First-principles data

| crystal | space group | case | functional | remark | surface energy [J/m2] |
|---|---|---|---|---|---|
| La8Ir24Ga15Bi | Cmm2, orthorhombic | (111) surface | r²SCAN | - | 1.6 |
| Sc3N2 | C2/m, monoclinic | (001) surface | r²SCAN | - | 1.7 |
| La7MnTa8O8N16 | P1 | (101) surface | r²SCAN | - | 1.5 |
| Lu2NiIn2Sn4 | Cmmm | (151) surface, no spin | PBEsol | - | 1.0 |
| W3Re | Pm-3n, cubic | (321) surface | r²SCAN | - | 3.7 |
| Lu2MgNi9 | R3m, rhombohedral | (02-21) surface | r²SCAN | - | 2.0 |
| Nd2PtO4 | I4/mmm | (116) surface | r²SCAN | perhaps lowered by a distortion | 1.1 |
| dithallium tritelluride (Tl2Te3) | C2/c, monoclinic | (10-1) surface | r²SCAN | - | 0.2 |
| Pd8CuAu2 | C2/m, monoclinic | (100) surface | r²SCAN | - | 1.6 |
| NbV3C2 | Imma, orthorhombic | (013) surface | r2SCAN+rVV10 | - | 3.2 |
| Ga4GeC4 | P63mc | (10-11) surface | r²SCAN | may be polar | 1.7 |
| BaCuScTe3 | Cmcm, orthorhombic | (130) surface | r²SCAN | - | 0.3 |